| formula | space group | theory | imaginary dielectric function ε_2 (interband only) at 0.5 eV | imaginary dielectric function ε_2 (interband only) at 0.75 eV | imaginary dielectric function ε_2 (interband only) at 1 eV | imaginary dielectric function ε_2 (interband only) at 1.25 eV | imaginary dielectric function ε_2 (interband only) at 1.5 eV | imaginary dielectric function ε_2 (interband only) at 2 eV |
|---|---|---|---|---|---|---|---|---|
| HfTaNi4 | No. 74 | r²SCAN | 37 | 28 | 14 | 12 | 13 | 13 |